rev-vdW-DF2 gives Ba3 Br2 N4 Sr1 (P1, No. 1) a density of states within about 0.2 eV of the Fermi level of 0.492 states/eV per atom.

AM05 gives C3 Ti1 V1 W1 (P-6, No. 174) a density of states within about 0.2 eV of the Fermi level of 1.029 states/eV per atom and a largest spin moment on one atom of 0.000 μB.

DFT (r2SCAN) gives In1 La1 Te1 (P4/nmm, No. 129) a density of states within about 0.2 eV of the Fermi level of 0.825 states/eV per atom.

DFT (PBEsol) predicts that Au2 In1 Y1 (Fm-3m, No. 225) (constrained to the ZrAu2In lattice) has a density of states within about 0.2 eV of the Fermi level of 0.381 states/eV per atom, a Drude plasma energy (mean over directions) of 6.388 eV and a resistivity times mean free path, ρλ (mean over directions) of 11.28 10⁻¹⁶ Ω m².

DFT (PBEsol) predicts that Ga3 In1 Sb5 V1 (R3m, No. 160) has a density of states within about 0.2 eV of the Fermi level of 0.378 states/eV per atom, a spin polarisation near the Fermi level of 83.87 % and a largest spin moment on one atom of 2.069 μB.

DFT (PBEsol) gives O1 Ti1 Zr3 (Pm-3m, No. 221) a density of states within about 0.2 eV of the Fermi level of 0.810 states/eV per atom.

r2SCAN+SOC gives As1 Au1 Pb1 (P3m1, No. 156) a density of states within about 0.2 eV of the Fermi level of 0.184 states/eV per atom.

DFT (PBEsol) gives MoAs2 (P63/mmc) (on the lattice of CrAs2) a density of states within about 0.2 eV of the Fermi level of 0.172 states/eV per atom.

BLYP gives Mg2Y2LuIn (P-3m1) (+1.5% biaxial strain in the (0001) plane) a density of states within about 0.2 eV of the Fermi level of 0.871 states/eV per atom, an energy relative to the unstrained cell of 4.178 meV/atom and a mean in-plane stress, positive in tension of 1.619 GPa.

DFT (LDA) predicts that Ag4 La1 Mg2 (I4/mmm, No. 139) (constrained to the SrMg2Ag4 lattice) (remark: doubtful) has a density of states within about 0.2 eV of the Fermi level of 0.536 states/eV per atom.

DFT (r2SCAN) gives Nb1 Pt2 (I4/mmm, No. 139) a density of states within about 0.2 eV of the Fermi level of 0.434 states/eV per atom and a mean Fermi velocity of 5.063 10⁵ m/s.

SCAN predicts that 1T-VSe2 (+0.8% (0001) biaxial strain) has a density of states within about 0.2 eV of the Fermi level of 0.521 states/eV per atom, a mean Fermi velocity of 1.847 10⁵ m/s, a spin polarisation near the Fermi level of 84.57 % and a largest spin moment on one atom of 1.363 μB.

HISS+SOC gives Ba2RhPd (R3m) (+0.75% uniaxial strain along [1-100]) a density of states within about 0.2 eV of the Fermi level of 0.520 states/eV per atom, a mean Fermi velocity of 3.510 10⁵ m/s, an energy relative to the unstrained cell of 0.250 meV/atom and a uniaxial stress, positive in tension of 0.274 GPa.

PBEsol+D3(BJ) predicts that Ag1 Au4 Sn3 (Pmm2, No. 25) (ε = +2% along [001], all other strain components zero) has a density of states within about 0.2 eV of the Fermi level of 0.394 states/eV per atom.

HSEsol gives Au2 Ge2 La1 (I4/mmm, No. 139) a density of states within about 0.2 eV of the Fermi level of 0.205 states/eV per atom.

r2SCAN+SOC predicts that Sr2ZnAl6 (C2/m) has a density of states within about 0.2 eV of the Fermi level of 0.336 states/eV per atom.

vdW-DF2 predicts that La1 Si4 Sr1 (I-4m2, No. 119) has a density of states within about 0.2 eV of the Fermi level of 0.338 states/eV per atom.

DFT (r2SCAN) gives N2 Zr3 (R-3m, No. 166) (at 4.5 gigapascals) (remark: doubtful: the average over energy may be far from the value at the Fermi level itself, and can even change the other way) a density of states within about 0.2 eV of the Fermi level of 0.425 states/eV per atom.

HSE03 gives YbHgSn (P63mc) (+2% biaxial strain in the (0001) plane) (remark: doubtful) a density of states within about 0.2 eV of the Fermi level of 0.148 states/eV per atom.

HISS gives Ag2 Al1 Cu1 (P2/m, No. 10) a density of states within about 0.2 eV of the Fermi level of 0.235 states/eV per atom and a mean Fermi velocity of 10.78 10⁵ m/s.

WC gives Al1 Pt1 Zr1 (P-62m, No. 189) a density of states within about 0.2 eV of the Fermi level of 0.444 states/eV per atom.

hybrid DFT (HSE06) predicts that Al1 Pt2 (Fm-3m, No. 225) has a density of states within about 0.2 eV of the Fermi level of 0.254 states/eV per atom and a mean Fermi velocity of 11.82 10⁵ m/s.

DFT (r2SCAN) predicts that TaMoAs2 (Imm2) (-2% biaxial strain in the (100) plane) has a density of states within about 0.2 eV of the Fermi level of 0.334 states/eV per atom, a mean Fermi velocity of 4.987 10⁵ m/s, a Drude plasma energy (mean over directions) of 3.788 eV, a resistivity times mean free path, ρλ (mean over directions) of 18.35 10⁻¹⁶ Ω m², an energy relative to the unstrained cell of 13.40 meV/atom and a mean in-plane stress, positive in tension of -6.452 GPa.

r2SCAN+D3(BJ) predicts that Ag1 Ga1 S1 Se1 (R3m, No. 160) has a density of states within about 0.2 eV of the Fermi level of 0.466 states/eV per atom.